According to DFT (r2SCAN), rhombohedral ZnPb5MgTe7 in R3m (using the MgCd5ZnTe7 cell parameters) has a mean distance to the nearest neighbour of 2.837 Å and a mean distance from the Pb site to its 4 nearest neighbours of 2.957 Å.

According to DFT (PBEsol), monoclinic Co2Cr in C2/m (using the CrRh2 cell parameters) has a mean distance to the nearest neighbour of 2.600 Å and a mean distance from the Co site to its 12 nearest neighbours of 2.629 Å.

According to r²SCAN+rVV10, rhombohedral SnAlSbTe4 in R3m (using the ScSnSbTe4 cell parameters) has a mean distance to the nearest neighbour of 2.963 Å and a mean distance from the Al site to its 6 nearest neighbours of 2.907 Å.

At the r²SCAN+D3(BJ) level, monoclinic Al2S3 in C2/m (using the Ga2S3 cell parameters) shows a mean distance to the nearest neighbour of 2.218 Å and a mean distance from the Al site to its 4 nearest neighbours of 2.261 Å.

At the hybrid DFT (HSE06) level, trigonal CdNa2STe in P3m1 (shear strain of +3.38% between the [1-100] and [0001] directions) shows a mean distance to the nearest neighbour of 2.731 Å, a shortest distance from S to its first shell of neighbours of 2.540 Å and a longest distance from S to its first shell of neighbours of 3.046 Å.

At the DFT (PBEsol) level, orthorhombic LaGaO3 in Pnma (+3.6% shear strain between [100] and [010]) shows a mean distance to the nearest neighbour of 2.056 Å, a shortest distance from La to its first shell of neighbours of 2.390 Å and a longest distance from La to its first shell of neighbours of 2.868 Å.

At the hybrid DFT (HSE06) level, Ga3Al2As3P2 in Cm (+0.75% shear strain between [001] and [010]) shows a mean distance to the nearest neighbour of 2.396 Å, a shortest distance from Ga to its first shell of neighbours of 2.370 Å and a longest distance from Ga to its first shell of neighbours of 2.461 Å.

According to DFT (r2SCAN), tetragonal Ag4TiMg3 in P4/mmm (using the Mg3ScAg4 cell parameters) has a mean distance to the nearest neighbour of 2.865 Å and a mean distance from the Ti site to its 8 nearest neighbours of 2.840 Å.

According to DFT (r2SCAN), Ta2SiC in Imm2 (on the lattice of W2SiC) has a mean distance to the nearest neighbour of 2.298 Å and a mean distance from the Ta site to its 2 nearest neighbours of 2.239 Å.

At the DFT (r2SCAN) level, orthorhombic GaNi4Y in Cmmm (using the YNi4Si cell parameters) shows a mean distance to the nearest neighbour of 2.437 Å and a mean distance from the Ga site to its 8 nearest neighbours of 2.387 Å.

At the DFT (r2SCAN) level, trigonal Zn3MgS3Se in P3m1 (using the CdZn3S3Se cell parameters) shows a mean distance to the nearest neighbour of 2.389 Å and a mean distance from the Mg site to its 4 nearest neighbours of 2.449 Å.

At the DFT (r2SCAN) level, Ba2SSe in R-3m (on the lattice of Pb2SSe) shows a mean distance to the nearest neighbour of 3.019 Å and a mean distance from the Ba site to its 6 nearest neighbours of 3.038 Å.

At the DFT (r2SCAN) level, Na2SrPbCl6 in R3 (+3.38% shear strain between [11-20] and [1-100]) shows a mean distance to the nearest neighbour of 2.783 Å, a shortest distance from Sr to its first shell of neighbours of 2.884 Å and a longest distance from Sr to its first shell of neighbours of 2.936 Å.

At the DFT (r2SCAN) level, trigonal V2TiZr3C6 in P3m1 (using the Ta3TiV2C6 cell parameters) shows a mean distance to the nearest neighbour of 2.160 Å and a mean distance from the Zr site to its 6 nearest neighbours of 2.242 Å.

According to r²SCAN+D3(BJ), tungstenite (WS2) in P6_3/mmc (shear strain of +3.6% between the [0001] and [11-20] directions) has a mean distance to the nearest neighbour of 2.403 Å, a shortest distance from S to its first shell of neighbours of 2.403 Å and a longest distance from S to its first shell of neighbours of 2.406 Å.

According to DFT (PBEsol), trigonal VW3C2Si2 in P3m1 (using the W3TiC2Si2 cell parameters) has a mean distance to the nearest neighbour of 2.232 Å and a mean distance from the V site to its 3 nearest neighbours of 2.062 Å.